Q: What does PET-OMat-S+D3(BJ) (machine-learned potential) give for ordered AlTe₀.₅Se₀.₅ [P-6m2, #187]?
A: The formation energy per atom is -0.44 eV atom⁻¹.

Task: estimate the PET-OMat-S+D3(BJ) (machine-learned potential) result for Ca4BiTe2Br [Cmme].
Answer: formation energy per atom -1.54 eV atom⁻¹

Task: estimate the r²SCAN+rVV10 result for Ti₂MoS₂Se₄ [P3m1, #156].
Answer: formation energy per atom -1.07 eV atom⁻¹

Task: estimate the PBEsol result for Ca2Ag [Pnma].
Answer: formation energy per atom -0.20 eV atom⁻¹

Q: What does r²SCAN give for Ti₂TaAlIr₄Pt₈ [Fmm2, #42]?
A: The formation energy per atom is -0.79 eV atom⁻¹.

Task: estimate the PET-MAD-S 1.6 (machine-learned potential) result for Cs3AsF6 [Fm-3m].
Answer: formation energy per atom -2.66 eV atom⁻¹

Task: estimate the PBEsol result for BaCoS2O8 [R-3].
Answer: formation energy per atom -1.79 eV atom⁻¹

Task: estimate the SCAN+rVV10 result for InTlF6 [P3] (remark: doubtful: it includes the strain energy of another functional's geometry).
Answer: formation energy per atom -2.34 eV atom⁻¹